NbSi2 (P6222), Ag on Nb's site, rich limits set by the pure elements or spontaneous vacancies, ignoring other compounds; optB86b-vdW on r2SCAN geometries (remark: not checked against measurements); defect formation energy of dissolved Ag, Nb-rich chemical potentials, bulk Ag reference 3.65 eV; defect formation energy of dissolved Ag, Si-rich chemical potentials, bulk Ag reference 2.05 eV